Calculated properties

crystal & symmetry & theory & remark & volume [Å³/atom] \\
\hline
trigonal CrCdO6I & P312 & HSE06 & not the ground state & 12.2 \\
monoclinic RbSnCl3 & P21/m & r2SCAN+D3(BJ)-ATM & - & 32.2 \\
tetragonal YScAs & P4/nmm & r2SCAN+SOC & - & 22.2 \\
orthorhombic AgAlTeSe & I212121 & PET-MAD-S 1.6+D3(BJ) (machine-learned potential) & - & 27.0 \\
monoclinic CoRhNi2Cu3 & P21/m & PET-OMat-S (machine-learned potential) & - & 11.8 \\
rhombohedral Zr4Cu3AuAlGa3 & R3m & r2SCAN+SOC & - & 18.4 \\
monoclinic Hf2TiSe6 & C2/m & rev-vdW-DF2 & - & 23.8 \\
monoclinic TiSbP3 & Pm & PBEsol & - & 18.2 \\